Calculated properties

Calculations on the (110) facet of V3Al (P4/mmm) (10.8 Å thick film) with GGA-PBEsol yield a density of states within about 0.2 eV of the Fermi level of 0.936 states/eV per atom.

With GGA-PBEsol, we obtain for the (101) surface of CaNi4Sn2 (I4/mcm) (10.9 Å film) a density of states within about 0.2 eV of the Fermi level of 0.697 states/eV per atom.

With MS0, we obtain for Mo2ReS4Se2 (Cm) a density of states within about 0.2 eV of the Fermi level of 0.571 states/eV per atom.

Calculations on the (110) facet of ScZrRuCo (F-43m) (11.2 Å thick film) with r2SCAN meta-GGA yield a density of states within about 0.2 eV of the Fermi level of 0.751 states/eV per atom.

Calculations on the (11-20) facet of Mo2Ru3Ni (P3m1) (5.4 Å thick film) with r2SCAN meta-GGA yield a density of states within about 0.2 eV of the Fermi level of 1.128 states/eV per atom.

Calculations on TiNi8 (I4/mmm) with PBEsol+SOC yield a density of states within about 0.2 eV of the Fermi level of 1.241 states/eV per atom, a largest spin moment on one atom of 0.300 μB and a largest orbital moment on one atom, in size of 0.022 μB.

Calculations on the (100) facet of LaAuN (P4/nmm) (5.5 Å thick film) with r2SCAN meta-GGA yield a density of states within about 0.2 eV of the Fermi level of 0.256 states/eV per atom.

With GGA-PBEsol, we obtain for epsilon1-tricopper germanide a density of states within about 0.2 eV of the Fermi level of 0.275 states/eV per atom.

Calculations on the (010) facet of Ti2V2C3 (C2/m) (7.5 Å thick film) with HSE06 hybrid DFT yield a density of states within about 0.2 eV of the Fermi level of 0.264 states/eV per atom.

With SOGGA, we obtain for the (101) facet of Au2Sn (I4/mmm) (13.6 Å thick film) a density of states within about 0.2 eV of the Fermi level of 0.317 states/eV per atom.

With vdW-DF-C09, we obtain for the (001) facet of YScIr (Pnma) (12.8 Å thick film) a density of states within about 0.2 eV of the Fermi level of 0.959 states/eV per atom.

Calculations on the (010) facet of BaSbAs (P2_1/m) (10.7 Å thick film) with HISS (remark: doubtful) yield a density of states within about 0.2 eV of the Fermi level of 0.409 states/eV per atom.

With HISS, we obtain for the (100) facet of CaMgIn (P4/nmm) (4.4 Å thick film) a density of states within about 0.2 eV of the Fermi level of 0.599 states/eV per atom.

Calculations on the (0001) facet of Ni3Sn-type La3Al (P6_3/mmc) (8.1 Å thick film) with DFT-LDA yield a density of states within about 0.2 eV of the Fermi level of 1.295 states/eV per atom.

With optB88-vdW, we obtain for Au4Sn2Bi3 (C2/m) a density of states within about 0.2 eV of the Fermi level of 0.482 states/eV per atom.

Calculations on the (100) facet of LaBi3 (I4/mmm) (7.1 Å thick film) with r2SCAN meta-GGA (remark: doubtful) yield a density of states within about 0.2 eV of the Fermi level of 0.572 states/eV per atom.

With r2SCAN meta-GGA, we obtain for the (100) facet of Pt2Ni5 (C2/m) (11.9 Å thick film) a density of states within about 0.2 eV of the Fermi level of 1.011 states/eV per atom, a spin polarisation near the Fermi level of -69.00 % and a largest spin moment on one atom of 1.019 μB.

With BEEF-vdW, we obtain for a (100) slab of WAgCu (~11 Å thick, outermost Ag replaced by Ni) a density of states within about 0.2 eV of the Fermi level of 0.655 states/eV per atom.

With HSE06 hybrid DFT, we obtain for the (100) facet of NbPd4 (I4/m) (6.2 Å thick film) a density of states within about 0.2 eV of the Fermi level of 0.524 states/eV per atom.

Calculations on the (100) facet of La2Al2Ge (Cmcm) (4.1 Å thick film) with GGA-PBEsol (remark: doubtful: the cells may differ in a second way, such as a distortion that only some of them made, so their differences needn't come from the stated change) yield a density of states within about 0.2 eV of the Fermi level of 0.812 states/eV per atom.

Calculations on CoAuAgSn2 (P3m1) with HSE03 yield a density of states within about 0.2 eV of the Fermi level of 0.364 states/eV per atom, a spin polarisation near the Fermi level of -18.48 % and a largest spin moment on one atom of 1.450 μB.

With DFT-LDA, we obtain for the (010) facet of VTaO4 (P2_1/c) (7.0 Å thick film) a density of states within about 0.2 eV of the Fermi level of 0.617 states/eV per atom, a spin polarisation near the Fermi level of 70.03 % and a largest spin moment on one atom of 1.630 μB.

With HISS+SOC, we obtain for the (101) surface of PtCuGa4 (P4/mmm) (10.1 Å film) a density of states within about 0.2 eV of the Fermi level of 0.292 states/eV per atom.

Calculations on the (10-10) surface of Pd6Ge2S (P-62m) (17.9 Å film) with HSE06 hybrid DFT yield a density of states within about 0.2 eV of the Fermi level of 0.329 states/eV per atom.

Calculations on CeCo2Ge2 (I4/mmm) with rMS-RPBEl yield a density of states within about 0.2 eV of the Fermi level of 1.128 states/eV per atom, a spin polarisation near the Fermi level of 38.96 % and a largest spin moment on one atom of 0.522 μB.

With PBEsol+D3(BJ), we obtain for a (010) slab of La6Ag5Al (~8 Å slab cut parallel to {110} of the cubic parent structure, with Zn occupying the outermost Ag sites) (remark: doubtful) a density of states within about 0.2 eV of the Fermi level of 1.046 states/eV per atom.

With GGA-PBEsol, we obtain for the (100) facet of MgIrZn2 (I-4m2) (5.6 Å thick film) (remark: doubtful) a density of states within about 0.2 eV of the Fermi level of 0.415 states/eV per atom.

With GGA-PBEsol, we obtain for the (110) facet of MoPtPd (Imm2) (11.2 Å thick film) a density of states within about 0.2 eV of the Fermi level of 0.871 states/eV per atom.

Calculations on UAu2Al2 (Cmme) with HSE03 (remark: not the ground state) yield a density of states within about 0.2 eV of the Fermi level of 0.503 states/eV per atom, a spin polarisation near the Fermi level of 13.90 % and a largest spin moment on one atom of 2.724 μB.

Calculations on the (100) facet of chromium monoboride (CrB) (Cmcm) (5.8 Å thick film) with GGA-PBEsol yield a density of states within about 0.2 eV of the Fermi level of 0.969 states/eV per atom.

With r2SCAN meta-GGA, we obtain for the (110) facet of La4GeP2 (Cmcm) (8.1 Å thick film) a density of states within about 0.2 eV of the Fermi level of 0.793 states/eV per atom.

With HSE06 hybrid DFT, we obtain for the (11-20) facet of RhNi2Te6 (P-31m) (6.7 Å thick film) a density of states within about 0.2 eV of the Fermi level of 0.438 states/eV per atom.